HSE06 run on Ba2Pd4SbBi3 (C222), substitutional cadmium on the palladium site (Cd(Pd)) (site 2 of 3), substitution level 1/12 finished: substitution energy E_sub = 0.60 eV
HSE06 run on MgPtSi (Pnma), substitutional aluminum on the silicon site (Al(Si)), substitution level 1/16 finished: substitution energy E_sub = -0.47 eV
PBEsol run on MgHg3S4 (P-43m), Au substituting for Mg, 1 in 4 finished: substitution energy E_sub = 3.57 eV
HSE06 run on Mg12In3Ga (P4/mmm), Al substituting for Mg (site 4 of 5), 1 in 48 finished: substitution energy E_sub = 0.26 eV
PBEsol run on Cu3Au-type TiPt3, substitutional manganese on the platinum site (Mn(Pt)), substitution level 1/24 finished: substitution energy E_sub = 0.61 eV
PBEsol run on CuTiGe (I4/mmm), substitutional aluminum on the germanium site (Al(Ge)), substitution level 1/18 finished: substitution energy E_sub = 0.96 eV
HSE06 run on chalcopyrite CuBS2, substitutional platinum on the boron site (Pt(B)), substitution level 1/8 (remark: doubtful: it includes the strain energy of another functional's geometry) finished: substitution energy E_sub = 2.21 eV
HSE06 run on stannite copper zinc germanium selenide, substitutional aluminum on the zinc site (Al(Zn)), substitution level 1/4 (remark: doubtful: it includes the strain energy of another functional's geometry) finished: substitution energy E_sub = 0.39 eV